DFT results

DFT-PBEsol run on TaNbMo2 in P4/mmm, No. 123, (110)-oriented surface, 4.5-Å-thick slab finished: near-Fermi-level density of states (DOS, window half-width ≈ 0.2 eV) = 1.417 states/eV per atom
MVS run on HfGaAl in P4/nmm, (001) surface, 7.0 Å film finished: near-Fermi-level density of states (DOS, window half-width ≈ 0.2 eV) = 0.708 states/eV per atom
DFT-HSE06 run on TaPd3 in P63/mmc, (10-11) surface, 13.2 Å film finished: near-Fermi-level density of states (DOS, window half-width ≈ 0.2 eV) = 0.358 states/eV per atom
DFT-PBEsol run on Ag2CuIn4 in C2/m, No. 12, (110)-oriented surface, 8.1-Å-thick slab finished: near-Fermi-level density of states (DOS, window half-width ≈ 0.2 eV) = 0.483 states/eV per atom
DFT (LDA) run on CrGeO4 in I41md, (110) surface, 8.8 Å film finished: near-Fermi-level density of states (DOS, window half-width ≈ 0.2 eV) = 0.342 states/eV per atom, spin polarisation in the vicinity of the Fermi level = 99.91 %, highest spin moment of any atom = 2.216 μB
vdW-DF3-opt1 run on LaY2Ni4Zn2 in C2/m, No. 12 finished: near-Fermi-level density of states (DOS, window half-width ≈ 0.2 eV) = 0.733 states/eV per atom
DFT-r2SCAN run on RhCu5 in C2/m, (010) surface, 3.6 Å film finished: near-Fermi-level density of states (DOS, window half-width ≈ 0.2 eV) = 0.590 states/eV per atom
WC run on TiTaW2 in Imm2, No. 44, (010)-oriented surface, 4.5-Å-thick slab finished: near-Fermi-level density of states (DOS, window half-width ≈ 0.2 eV) = 1.296 states/eV per atom
DFT-PBEsol run on LaAu2In2 in I4/mmm, No. 139, (100)-oriented surface, 8.7-Å-thick slab finished: near-Fermi-level density of states (DOS, window half-width ≈ 0.2 eV) = 0.593 states/eV per atom
vdW-DF2 run on Ti8Nb in I4/mmm, No. 139 finished: near-Fermi-level density of states (DOS, window half-width ≈ 0.2 eV) = 1.708 states/eV per atom
DFT-HSE06 run on HfTi2C2 in R-3m, No. 166 finished: near-Fermi-level density of states (DOS, window half-width ≈ 0.2 eV) = 0.446 states/eV per atom
r²SCAN+SOC run on fluorite-type PtAl2 in Fm-3m, No. 225, (311)-oriented surface, 14.2-Å-thick slab finished: near-Fermi-level density of states (DOS, window half-width ≈ 0.2 eV) = 0.404 states/eV per atom
DFT-HSE06 run on Pt4Ag in I4/m, No. 87 finished: near-Fermi-level density of states (DOS, window half-width ≈ 0.2 eV) = 0.653 states/eV per atom
DFT-r2SCAN run on TaIrCo in P63/mmc, (10-10) surface, 7.3 Å film finished: near-Fermi-level density of states (DOS, window half-width ≈ 0.2 eV) = 0.628 states/eV per atom
AM05 run on BaCa2Mg2In2 in R-3m, No. 166, (11-20)-oriented surface, 10.2-Å-thick slab finished: near-Fermi-level density of states (DOS, window half-width ≈ 0.2 eV) = 0.639 states/eV per atom
DFT-r2SCAN run on η-AuSn4 in Ccce, No. 68, (001)-oriented surface, 6.5-Å-thick slab (remark: doubtful) finished: near-Fermi-level density of states (DOS, window half-width ≈ 0.2 eV) = 0.545 states/eV per atom